At the DFT (r2SCAN) level, Si at the Σ11 (113)[1-10] symmetric tilt grain boundary in fcc Rh (substituting for Rh, 8.35 solute atoms per nm²) (remark: the solute changed the boundary's structure) shows a shortest silicon-rhodium distance of 2.43 Å, a nearest-neighbor Si-Si distance (shortest) of 2.69 Å, a Bader partial charge on the Si solute of 0.99 e and an expansion normal to the boundary relative to the clean boundary of -0.24 Å.